crystal  symmetry  theory  remark  result
MgZr4Rh  P4/mmm  r²SCAN  metallic, and in good metals electrons carry most of the heat  electron thermal conductivity ke at room temperature (WF law) 16 W m⁻¹ K⁻¹; K/G 2.48; longitudinal wave speed cL 4.60 km/s; shear-wave speed cs 2.35 km/s; average elastic wave velocity vm 2.64 km/s; characteristic Debye temperature Θ 283 K; glass limit of κ_lat 0.67 W m⁻¹ K⁻¹
CuO  I4/m  r²SCAN  -  electron eff. mass (ab plane) 1.4 mₑ; electron effective mass along c 0.99 mₑ
Ca3Ir2Si3  Pnma  r²SCAN  -  electronic DOS at the Fermi energy 0.54 per eV per atom
Pr6CoBr10  P-1  r2SCAN+rVV10  -  cell volume per atom 34 A^3/atom